| compound | symmetry | case | functional | remark | -d ln D/d(1/kBT) at 300 °C, D being the net-transport (not tracer) diffusivity of Si along b [eV] | lg D of Si parallel to b at 100 °C, mass-transport diffusivity rather than tracer diffusivity, D in cm² s⁻¹ | lg D of Si parallel to b at 300 °C, mass-transport diffusivity rather than tracer diffusivity, D in cm² s⁻¹ | lg D of Si parallel to b at 400 °C, mass-transport diffusivity rather than tracer diffusivity, D in cm² s⁻¹ |
|---|---|---|---|---|---|---|---|---|
| TiSi2 | Cmcm | stoichiometric crystal | PBEsol + transition-state theory with r2SCAN vibrations | the same calculation in r2SCAN missed its lab check on diffusion in compounds; leaves out a mechanism that could be faster; a lower path may exist | 2.75 | -37.6 | -24.7 | -21.1 |